dissociation of adsorbed CH3OH into adsorbed CH2OH and H on (CH3)3CN-precovered Mo(110) (2.9 (CH3)3CN per nm²), supercell area of 1.75 nm² by r2SCAN+rVV10//rev-vdW-DF2 (remark: not checked against measurements) → reaction energy (each species adsorbed separately) -0.86 eV
reaction Ir(cyclo[CCH2CH2CHCHCH2CH2CH])(MeCp)* → Ir(MeCp)* + cyclo[CCH2CH2CHCHCH2CH2CH]* on Ir(111) precovered with 3.7 N per nm², supercell area of 1.61 nm² by r2SCAN+rVV10//rev-vdW-DF2 (remark: this method puts whole depositions too far uphill; an adsorbate's ring lies on the surface, and has nearly left its metal) → reaction energy (each species adsorbed separately) -0.34 eV
decomposition step of surface-bound cyclic CCH2CH2CHCHCH2CHCH to cyclic CCH2CH2CHCCH2CHCH plus adsorbed H on Rh(100) by optB88-vdW//rev-vdW-DF2 (remark: not checked against measurements) → reaction energy (each species adsorbed separately) -0.19 eV
the reaction SiF3I* → SiF2I* + F* on Ni/Si-terminated NiSi(010) (axes b < a < c) by rev-vdW-DF2 (remark: not checked against measurements) → reaction energy (each species adsorbed separately) -1.02 eV
reaction Al(CH3CH(CH2)CH3)2(Me-amd)* → Al(CH3CH(CH2)CH3)(Me-amd)* + CH3CH(CH2)CH3* on Al/Cu-terminated θ-CuAl2(101), Me-amd: N,N'-dimethylacetamidinate by optB88-vdW//rev-vdW-DF2 (remark: this method puts whole depositions too far uphill) → reaction energy (each species adsorbed separately) -0.18 eV
the reaction SiCl2N(CH3)2* → N(CH3)2* + SiCl2* on Co/Si-terminated CoSi2(110) by r2SCAN+rVV10//rev-vdW-DF2 (remark: not checked against measurements) → reaction energy (each species adsorbed separately) -0.05 eV